First-principles data

| Compound | Space group | Method | Result |
|---|---|---|---|
| Ga₉Mg₂Y | #123 | DFT (r2SCAN) | ħω_p (intraband, unscreened) 7.24 eV; minimum Drude plasma frequency over polarization directions 6.68 eV; lowest bulk plasmon energy 13.93 eV; localized surface plasmon resonance quality factor −ε1/ε2 at 633 nm 1.3; solar absorptance αs (opaque) 17 %; daylight transmittance of a 10 nm film 11 % |
| Ir₂Co | #71 | DFT (r2SCAN) | ħω_p (intraband, unscreened) 6.65 eV; minimum Drude plasma frequency over polarization directions 5.97 eV; localized surface plasmon resonance quality factor −ε1/ε2 at 633 nm 0.27; solar absorptance αs (opaque) 27 %; daylight transmittance of a 10 nm film 9 %; hyperbolic bandwidth 0.00 eV |
| Au₇Pt₅Sr | #44 | DFT (r2SCAN) | ħω_p (intraband, unscreened) 4.26 eV; minimum Drude plasma frequency over polarization directions 3.97 eV; localized surface plasmon resonance quality factor −ε1/ε2 at 633 nm 0.35; solar absorptance αs (opaque) 37 %; daylight transmittance of a 10 nm film 28 %; hyperbolic bandwidth 0.00 eV |
| Ir₂La₃Si₄ | #12 | DFT (r2SCAN) | ħω_p (intraband, unscreened) 2.88 eV; minimum Drude plasma frequency over polarization directions 2.43 eV; lowest bulk plasmon energy 14.97 eV; solar absorptance αs (opaque) 49 %; daylight transmittance of a 10 nm film 28 %; hyperbolic bandwidth 0.00 eV |
| Sn₂ZnSr | #11 | DFT (r2SCAN) | ħω_p (intraband, unscreened) 4.49 eV; minimum Drude plasma frequency over polarization directions 2.54 eV; lowest bulk plasmon energy 12.01 eV; solar absorptance αs (opaque) 45 %; daylight transmittance of a 10 nm film 24 %; hyperbolic bandwidth 0.32 eV |
| Bi₂Rh | #58 | r²SCAN+rVV10 | ħω_p (intraband, unscreened) 3.68 eV; minimum Drude plasma frequency over polarization directions 3.20 eV; lowest bulk plasmon energy 17.06 eV; solar absorptance αs (opaque) 45 %; daylight transmittance of a 10 nm film 15 %; hyperbolic bandwidth 0.00 eV |
| InAu₄Sc₂Ca | #166 | DFT (r2SCAN) | ħω_p (intraband, unscreened) 3.49 eV; minimum Drude plasma frequency over polarization directions 3.40 eV; lowest bulk plasmon energy 11.78 eV; localized surface plasmon resonance quality factor −ε1/ε2 at 633 nm 0.36; solar absorptance αs (opaque) 37 %; daylight transmittance of a 10 nm film 31 % |
| SnSc₆S₄ | #63 | DFT (r2SCAN) | ħω_p (intraband, unscreened) 2.37 eV; minimum Drude plasma frequency over polarization directions 1.96 eV; lowest bulk plasmon energy 18.15 eV; localized surface plasmon resonance quality factor −ε1/ε2 at 633 nm 0.80; solar absorptance αs (opaque) 43 %; daylight transmittance of a 10 nm film 52 % |
| Ga₄CuPtSr₂ | #38 | DFT (r2SCAN) | ħω_p (intraband, unscreened) 4.39 eV; minimum Drude plasma frequency over polarization directions 3.61 eV; lowest bulk plasmon energy 12.53 eV; localized surface plasmon resonance quality factor −ε1/ε2 at 633 nm 0.53; solar absorptance αs (opaque) 39 %; daylight transmittance of a 10 nm film 39 % |
| AuPd₃La₂ | #69 | DFT (r2SCAN) | ħω_p (intraband, unscreened) 3.59 eV; minimum Drude plasma frequency over polarization directions 3.15 eV; lowest bulk plasmon energy 10.00 eV; solar absorptance αs (opaque) 48 %; daylight transmittance of a 10 nm film 28 %; hyperbolic bandwidth 0.00 eV |
| Ba2Au3Zn | Fmmm | DFT (r2SCAN) | ħω_p (intraband, unscreened) 4.12 eV; minimum Drude plasma frequency over polarization directions 3.05 eV; lowest bulk plasmon energy 7.22 eV; localized surface plasmon resonance quality factor −ε1/ε2 at 633 nm 0.21; solar absorptance αs (opaque) 45 %; daylight transmittance of a 10 nm film 37 % |
| Ga₆Er | #125 | DFT (r2SCAN) | ħω_p (intraband, unscreened) 4.74 eV; minimum Drude plasma frequency over polarization directions 3.40 eV; lowest bulk plasmon energy 14.20 eV; localized surface plasmon resonance quality factor −ε1/ε2 at 633 nm 0.05; solar absorptance αs (opaque) 34 %; daylight transmittance of a 10 nm film 11 % |
| Zr₂MgLa | #99 | DFT (r2SCAN) | ħω_p (intraband, unscreened) 3.21 eV; minimum Drude plasma frequency over polarization directions 2.50 eV; lowest bulk plasmon energy 11.78 eV; localized surface plasmon resonance quality factor −ε1/ε2 at 633 nm 0.42; solar absorptance αs (opaque) 34 %; daylight transmittance of a 10 nm film 21 % |
| LaAgO3 | R-3c | DFT (r2SCAN) | ħω_p (intraband, unscreened) 2.20 eV; minimum Drude plasma frequency over polarization directions 1.93 eV; lowest bulk plasmon energy 10.53 eV; localized surface plasmon resonance quality factor −ε1/ε2 at 633 nm 0.25; solar absorptance αs (opaque) 54 %; daylight transmittance of a 10 nm film 64 % |
| Pt₄MgLa₂Si₃ | #115 | DFT (r2SCAN) | ħω_p (intraband, unscreened) 3.96 eV; minimum Drude plasma frequency over polarization directions 2.27 eV; lowest bulk plasmon energy 15.33 eV; localized surface plasmon resonance quality factor −ε1/ε2 at 633 nm 0.13; solar absorptance αs (opaque) 43 %; daylight transmittance of a 10 nm film 39 % |
| Ga₂ZnIr₄Sc | #123 | DFT (r2SCAN) | ħω_p (intraband, unscreened) 4.83 eV; lowest bulk plasmon energy 19.59 eV; solar absorptance αs (opaque) 49 %; daylight transmittance of a 10 nm film 24 %; hyperbolic bandwidth 0.00 eV; average interband ε₂ between 800 and 2500 nm 17 |
| GaMn₂N | #12 | DFT (r2SCAN) | ħω_p (intraband, unscreened) 3.71 eV; minimum Drude plasma frequency over polarization directions 3.06 eV; lowest bulk plasmon energy 12.62 eV; localized surface plasmon resonance quality factor −ε1/ε2 at 633 nm 0.17; solar absorptance αs (opaque) 40 %; daylight transmittance of a 10 nm film 25 % |
| LaCa₄Te₅ | #139 | r²SCAN+rVV10 | ħω_p (intraband, unscreened) 2.18 eV; minimum Drude plasma frequency over polarization directions 0.71 eV; lowest bulk plasmon energy 0.99 eV; interband absorption onset energy 1.42 eV; width of the transparency window above the plasmon 0.43 eV; solar absorptance αs (opaque) 76 % |
| InHf₂P | #166 | DFT (r2SCAN) | ħω_p (intraband, unscreened) 3.44 eV; lowest bulk plasmon energy 15.08 eV; solar absorptance αs (opaque) 44 %; daylight transmittance of a 10 nm film 21 %; hyperbolic bandwidth 0.00 eV; average interband ε₂ between 800 and 2500 nm 34 |
| Pt2GeSi | P21/m | DFT (r2SCAN) | ħω_p (intraband, unscreened) 4.63 eV; minimum Drude plasma frequency over polarization directions 4.25 eV; lowest bulk plasmon energy 19.64 eV; solar absorptance αs (opaque) 49 %; daylight transmittance of a 10 nm film 26 %; hyperbolic bandwidth 0.00 eV |
| Hf₆BBi₂ | #189 | DFT (r2SCAN) | ħω_p (intraband, unscreened) 2.09 eV; minimum Drude plasma frequency over polarization directions 1.08 eV; lowest bulk plasmon energy 17.66 eV; solar absorptance αs (opaque) 47 %; daylight transmittance of a 10 nm film 22 %; hyperbolic bandwidth 0.03 eV |
| PdLa₄Se₂S | #10 | r²SCAN+rVV10 | ħω_p (intraband, unscreened) 2.55 eV; minimum Drude plasma frequency over polarization directions 2.18 eV; lowest bulk plasmon energy 1.94 eV; width of the transparency window above the plasmon 0.00 eV; solar absorptance αs (opaque) 56 %; daylight transmittance of a 10 nm film 60 % |
| La2PdCu3Sb4 | P-4m2 | DFT (r2SCAN) | ħω_p (intraband, unscreened) 4.22 eV; minimum Drude plasma frequency over polarization directions 1.64 eV; lowest bulk plasmon energy 13.92 eV; solar absorptance αs (opaque) 43 %; daylight transmittance of a 10 nm film 22 %; hyperbolic bandwidth 0.00 eV |
| ScIr6Ga5 | Cmmm | DFT (r2SCAN) | ħω_p (intraband, unscreened) 3.69 eV; minimum Drude plasma frequency over polarization directions 3.45 eV; lowest bulk plasmon energy 19.56 eV; solar absorptance αs (opaque) 50 %; daylight transmittance of a 10 nm film 29 %; hyperbolic bandwidth 0.00 eV |